Formula, Symmetry, System, Theory, Remark, Result
CuCo2Sn2, Pmma, -, optB88-vdW, -, DOS within ~0.2 eV of E_F 0.680 states/eV per atom; electron spin polarization in an energy window around E_F -17.42 %; largest local spin magnetic moment μ_spin 0.326 μ_B
TiVSn2S8, P-3m1, -, DFT (r2SCAN), doubtful: it includes the strain energy of another functional's geometry, formation energy from the elements -0.84 eV per atom
CdCu4O5, "I4/mmm, #139", -, vdW-DF-C09, doubtful: it includes the strain energy of another functional's geometry, formation energy from the elements -0.79 eV per atom
Ag4SiGeS6, "P1, #1", -2% uniaxial deformation along [100], hybrid DFT (HSE06), -, computed electronic band gap 2.11 eV